formula & space group & case & theory & remark & substitution energy E_sub [eV] \\
\hline
orthorhombic TiBaO3 & - & Ti-site Au (Au_Ti), site fraction 1/6 & DFT-PBEsol & - & 10.50 \\
Ga7InP8 & Amm2, No. 38 & P-site N (N_P) (site 3 of 4), site fraction 1/16 & hybrid DFT (HSE06) & doubtful: it includes the strain energy of another functional's geometry & 1.54 \\
Hg2Cd4SeTe5 & P3m1, No. 156 & Te-site As (As_Te) (site 5 of 5), site fraction 1/15 & PET-OMat-S (machine-learned potential) & - & 0.91 \\
AuRb2Cl & R-3m, No. 166 & Cl-site Br (Br_Cl), site fraction 1/7 & hybrid DFT (HSE06) & - & 0.28 \\